| crystal | symmetry | method | remark | total magnetic moment per atom [μB/atom] |
|---|---|---|---|---|
| orthorhombic ScPdB | Cmmm, #65 | r2SCAN meta-GGA | - | 0.00 |
| orthorhombic LaYSiS5 | Pmc21, #26 | r²SCAN+rVV10 | - | 0.00 |
| orthorhombic FeCoAl4 | F222, #22 | r2SCAN meta-GGA | - | 0.17 |
| orthorhombic GaO | Pbca, #61 | r2SCAN meta-GGA | - | 0.00 |
| tetragonal Sn2(S2)(P2S6)2 | I4/mmm, #139 | r²SCAN+rVV10 | the magnetic order is undecided | 0.05 |
| monoclinic Bi2SnTe5 | C2, #5 | r²SCAN+rVV10 | - | 0.00 |
| tetragonal La8CoFe3Ti4Si4N12 | P-42m, #111 | r2SCAN meta-GGA | - | 0.01 |
| hexagonal MoCoP2 | P63/mmc, #194 | r2SCAN meta-GGA | - | 0.00 |
| ErScO3 | Pnma | HSE06 hybrid DFT | 4f moments left out | 0.00 |
| SrBiCdFeO6 | Pc | r²SCAN+U | - | 0.00 |
| hexagonal Ga2O3 | P63mc, #186 | r2SCAN meta-GGA | - | 0.00 |
| Sc2MoN4 | Pnma | r2SCAN meta-GGA | - | 0.00 |